Calculated properties

r2SCAN+rVV10//rev-vdW-DF2 run on the reaction Ni(CH2CHCH2)(Cp)* → Ni(cyclo[CCHCHCHCH])(CH2CHCH2)* + H* on Ni/Si-terminated NiSi(111) precovered with 2.6 Si per nm², 1.16 nm² cell (remark: the same calculation in rev-vdW-DF2 missed its lab check on clean surfaces' barriers) finished: activation barrier from the adsorbed reactant = 1.40 eV, energy of the transition state relative to the gas-phase reactant = -0.60 eV
transition-state theory on r2SCAN+rVV10 run on Zn2SiO4 (amorphous), reaction Zn-O + CH3OH → Zn-OCH3 + H-O of one molecule with one Zn-O bond, at one 2.01 Å bond picked as typical, with the attacked Zn bonded to 4 O, and the leaving O to 1 Si and 3 Zn at angles of 95°, 123° and 135° to the bond (remark: not checked against measurements; a learned potential made the glass; other bonds change too; includes the molecule's move from another atom, where it may react more easily; no tunnelling or back reaction) finished: log10 of the prefactor in s⁻¹ (including the zero-point term, 25 °C) = 14.6, log10 of the prefactor in s⁻¹ (including the zero-point term, 400 °C) = 13.5, log10 of the prefactor in s⁻¹ (including the zero-point term, 900 °C) = 13.1
rev-vdW-DF2//r2SCAN+rVV10 run on β-ZrF4(100) carrying one extra ZrF4 formula unit, reaction Zr* + 4 F* + 2 THF(g) → ZrF4(THF)2(g) at the added Zr atom (originally bonded to 6 F), 1.54 nm² cell (remark: not checked against measurements) finished: overall reaction energy per atom removed = -0.32 eV
HISS + one-dimensional multiphonon theory with HSE06 coupling run on monoclinic InGaZnO4 (P2/m, no. 10), aluminum–oxygen complex (Al_Ga–O_i), with its cations ordered, net spin 1 μB at charge -1 and 0 μB at charge -2, in a metastable form at charge -2 (remark: one charge is never the lowest (negative U); the pair isn't bound at some charges; one vibration describes it poorly; such values missed their lab check badly, and real capture can be far faster) finished: direct multiphonon capture cross-section at 300 K (electron capture at charge -1) = 6e-19 cm²
LAK on r2SCAN geometries run on amorphous Ga2O3, O atom (bonded to 3 Ga; 2.48 Å from the defect) at an O vacancy holding one H (charge -1; as H on metal; the missing O was bonded to 3 Ga; nearest metals Ga at 2.0 Å, Ga at 2.0 Å, Ga at 2.6 Å, Ga at 2.7 Å and Ga at 3.0 Å) (remark: such values missed their lab check; a learned potential made the glass; metals trap two of the electrons) finished: quadrupole coupling C_Q of ¹⁷O = 4.38 MHz
r2SCAN+rVV10 run on non-crystalline SiO2 with 4.1 surface OH per nm², reaction O-H* + O-Fe(iPr-amd)* → (O)2Fe* + HiPr-amd (later ligand exchange; following O-H* + Fe(iPr-amd)2 → O-Fe(iPr-amd)* + HiPr-amd; the grafted Fe is bonded to one O of the surface; iPr-amd = N,N'-diisopropylacetamidinato), 1.45 nm² cell (remark: this method missed its lab check on barriers; a lower path may exist; may be largely strain; one patch of a glass that a learned potential made) finished: activation barrier = 0.25 eV, reverse barrier (from the adsorbed products) = 1.13 eV, overall barrier (largest rise from any state to a later one, desorption included) = 2.35 eV
transition-state theory on HSE06-D3(BJ)//r2SCAN+rVV10 with a ωB97M-V cluster correction run on Si(100)-2×1 slab with the dangling bond of every dimer atom saturated by one H, reaction Si-H* + SiH3(NMe2) → Si-SiH3* + HNMe2 (ligand exchange on a hydrogen-ended surface), 1.18 nm² cell (remark: not checked against measurements) finished: log10 of the rate constant of crossing the barrier in s⁻¹ (from the adsorbed state, 300 °C) = 1.7, log10 of the rate constant of crossing the barrier in s⁻¹ (from the adsorbed state, 400 °C) = 3.2
r2SCAN+rVV10 with HSE06 band edges run on tetragonal MgZnSe2 (P-4m2, no. 115), magnesium-site lead (PbMg), an ordered alloy, in the growth that favours it most, with chemical potentials relative to the elements of 0 eV for Pb and -1.61 eV for Mg (remark: not checked against measurements) finished: formation energy with Fermi level at valence band top (charge +2) = -0.60 eV, formation energy with Fermi level at valence band top (charge +1) = 0.00 eV, formation energy with Fermi level at valence band top (charge 0) = 1.21 eV, formation energy with Fermi level in mid gap = 1.21 eV
r2SCAN+rVV10 run on (Mg, Hf) co-doped layered hexagonal AlN with 8.33% Mg and 8.33% Hf on the cation sites, layers held flat, clamped to the wurtzite phase's (0001) plane at +1% biaxial strain, one quasi-random Al40Mg4Hf4N48 cell finished: mean Bader charge of Al = 2.52 e, mean Bader charge of Mg = 1.70 e, mean Bader charge of Hf = 2.33 e, mean Bader charge of N = -2.44 e
LAK on r2SCAN geometries run on amorphous indium gallium zinc oxide with an atomic ratio of In:Ga:Zn = 1:3:6, Ga atom (bonded to 4 O at 1.82 to 1.90 Å), defect-free, quenched sample 6 (remark: such values missed their lab check; a learned potential made the glass; the sign means little, as η is near 1) finished: quadrupole coupling C_Q of ⁷¹Ga = -10.7 MHz
r2SCAN meta-GGA run on cubic Mo (Im-3m, no. 229), lanthanum diffusion by exchange with a vacancy, on Mo's site, paired with a vacancy of Mo finished: Bader charge of La (at the transition state) = 0.56 e, magnetic moment of La (at the transition state) = 0 μB, relaxation volume (at the transition state) = 4.0 Å³, shortest La-Mo distance (at the transition state) = 2.75 Å
HSE06//r2SCAN+rVV10 run on isolated Mo adatom on clean β-Si3N4(0001) (remark: the same calculation in r2SCAN+rVV10 missed its lab check on barriers; the surface is metastable, as it has a lower form) finished: hopping diffusion barrier in the easiest direction = 2.636 eV
r2SCAN ΔSCF run on amorphous In-Zn oxide (In:Zn = 5:1), In atom (neighbours O at 2.05, 2.08, 2.15, 2.43 and 2.45 Å; H at 1.90 Å; nearest metal In at 3.13 Å; 1.9 Å from the defect) at an O vacancy holding one H (charge +1; as H on metal; the missing O was bonded to 4 In; nearest metals In at 2.0 Å, In at 2.3 Å, In at 2.5 Å, In at 2.9 Å and Zn at 3.4 Å) (remark: not checked against measurements; a learned potential made the glass; without the cell's charged background, about 0.2 eV higher per unit of positive charge) finished: core-level In 3d binding-energy shift (relative to its element's mean in the defect-free film) = -0.10 eV
r2SCAN meta-GGA run on cubic Fe (Im-3m, no. 229), in shear on (112) along [11-1], other stresses relaxed (remark: functionals differ widely for this metal) finished: true shear stress (at 21% shear strain) = 10.8 GPa
ωB97M(2) with measured sublimation enthalpies run on the reaction CoCp2(g) + 5 HCHO(g) → Co(s) + 5 C2H2(g) + 5 CO(g) + 5 H2(g) (remark: the same calculation in ωB97M-V missed its lab check) finished: reaction enthalpy at 298 K = 10.29 eV
optB88-vdW//rev-vdW-DF2 run on bond scission in CH3C(CH3)CH3* giving CH3C(CH2)CH3* + H* on Si-terminated tetragonal WSi2(112) after adsorption of an additional 14.5 Si atoms nm⁻², 1.24 nm² cell (remark: not checked against measurements; the surface itself rearranges; the layer rearranges into a lower form than its reference; an adsorbed state may be short-lived; the search may have missed a lower arrangement of the layer) finished: reaction energy (each species adsorbed separately) = -0.95 eV
r2SCAN-D4/SMD//B3LYP-D4 with no outer waters run on aqueous conversion of [TiCl3(OH)2(H2O)]²⁻ (distorted octahedral, doublet) to [TiCl3(OH)2]²⁻ (trigonal bipyramidal, doublet), balanced by liquid water (remark: not checked against measurements) finished: standard Gibbs energy change at 25 °C = -8.8 kJ/mol
RPBE//rev-vdW-DF2 run on the reaction SiHF3* → SiHF2* + F* on Si-terminated Mo5Si3(110) finished: energy of the transition state relative to the gas-phase reactant = 1.23 eV
HSE06 hybrid DFT run on wurtzite AlN (P6_3mc, no. 186), scandium–titanium complex (ScAl–TiAl), charge -1, spin 1, about Cs symmetry, nucleus: Al with 4 N at 1.84 to 1.90 Å, 3.18 Å from the atom with the most spin, mean of 2 alike finished: quadrupole coupling eQVzz/h of ²⁷Al = -3.66 MHz, field-gradient asymmetry η = 0.58, net spin on the atom (in its Voronoi cell) = 0.008 electrons, net s spin on the atom (in its PAW sphere) = 0.002 electrons, net p spin on the atom (in its PAW sphere) = 0.003 electrons, net d spin on the atom (in its PAW sphere) = 0.001 electrons
PBEsol on r2SCAN geometries run on Ta4N3 (I4/mmm), Zn on N's site, vacancy-ordered rock-salt structure, the lowest of the inequivalent sites (remark: not checked against measurements) finished: solution energy (against bulk Zn and N2) = 6.66 eV
r2SCAN meta-GGA run on amorphous In-Zn oxide (In:Zn = 1:2), In atom (neighbours O at 2.10, 2.10, 2.12, 2.23 and 2.24 Å; nearest metal Zn at 2.98 Å; 2.97 Å from the defect) at an O vacancy (charge +2; the missing O was bonded to 2 In and 2 Zn; nearest metals Zn at 2.2 Å, Zn at 2.7 Å, In at 2.8 Å, In at 3.0 Å and Zn at 3.1 Å) (remark: not checked against measurements; a learned potential made the glass; without the cell's charged background, about 0.2 eV higher per unit of positive charge; with the core hole its sign may differ) finished: initial-state In 1s binding-energy shift (relative to its element's mean in the defect-free film) = 0.22 eV, initial-state In 1s binding-energy shift (relative to the same atom without the defect) = 0.34 eV
rev-vdW-DF2 run on bare CoSi2(111), ending in a Si-Co-Si trilayer, ordered monolayer of the phosphonic acid C8H19O3P (R-PO(OH)2 → RPO3H* + ½ H2, R = octyl), 4.1 molecules per nm², 2 per cell (remark: this kind of calculation missed its lab check; a packing that reacted further is lower, so the layer may not last; a proton has passed between the heads, so the equation gives their average form; includes a rearrangement of the surface) finished: monolayer thickness (from the uncoated surface's top atom to the molecules', not counting H) = 10.2 Å
transition-state theory on RPBE with r2SCAN+rVV10's prefactor run on single adatom of W on Cu(111) with one quarter of its top-layer sites taken by In (remark: not checked against measurements; the adatom is metastable, as it's lower once it enters or rearranges the surface; functionals disagree on its spin; the added element's arrangement is assumed; the prefactor is assumed, and may be tenfold off) finished: rate per path of exchange with a surface atom (25 °C) = 18 s⁻¹, rate per path of exchange with a surface atom (100 °C) = 2900 s⁻¹, rate per path of exchange with a surface atom (250 °C) = 970000 s⁻¹, rate per path of exchange with a surface atom (400 °C) = 2.4e+07 s⁻¹
r2SCAN with semicore states run on amorphous indium gallium zinc oxide with an atomic ratio of In:Ga:Zn = 1:1:4, O atom (bonded to 1 Ga and 2 Zn at 1.83 to 1.96 Å) (the higher in coupling of 2 such), defect-free, quenched sample 5 (remark: such values missed their lab check; a learned potential made the glass) finished: quadrupole coupling C_Q of ¹⁷O = 5.17 MHz